r2SCAN meta-GGA gives tetragonal BaSr2Ga in P4/mmm, #123 a density of states within about 0.2 eV of the Fermi level of 1.175 states/eV per atom, a mean Fermi velocity of 2.902 10⁵ m/s, a Drude plasma energy (mean over directions) of 3.164 eV, a Drude plasma energy (in the basal plane) of 3.265 eV, a Drude plasma energy (along c) of 2.950 eV and a resistivity times mean free path, ρλ (mean over directions) of 19.51 10⁻¹⁶ Ω m².
HSE06 hybrid DFT gives tetragonal Y3ZrSn2 in P-4m2, #115 a density of states within about 0.2 eV of the Fermi level of 0.688 states/eV per atom.
HSE06 hybrid DFT predicts that tetragonal BaZnGa2Ge in I-4m2, #119 has a density of states within about 0.2 eV of the Fermi level of 0.263 states/eV per atom.
WC predicts that ZrNbAlC in P-6m2 has a density of states within about 0.2 eV of the Fermi level of 0.385 states/eV per atom.
HSE06 hybrid DFT gives tetragonal TaNb2Al in P4/mmm, #123 a density of states within about 0.2 eV of the Fermi level of 0.443 states/eV per atom, a shear modulus (Hill average) of 69.93 GPa, a Young's modulus (Hill average) of 185.4 GPa, an elastic constant C11 of 255.9 GPa, an elastic constant C12 of 166.1 GPa and an elastic constant C13 of 119.9 GPa.
r2SCAN meta-GGA predicts that tetragonal TaMo5Rh2 in P-4m2, #115 (remark: doubtful) has a density of states within about 0.2 eV of the Fermi level of 1.091 states/eV per atom.
DFT (PBEsol) predicts that orthorhombic TiMo6Ga in Amm2, #38 (remark: doubtful: the average over energy may be far from the value at the Fermi level itself, and can even change the other way) has a density of states within about 0.2 eV of the Fermi level of 0.822 states/eV per atom.
PBEsol+SOC predicts that Mn2Bi in P4/nmm (remark: not the ground state) has a density of states within about 0.2 eV of the Fermi level of 1.143 states/eV per atom, a largest spin moment on one atom of 2.906 μB and a largest orbital moment on one atom, in size of 0.042 μB.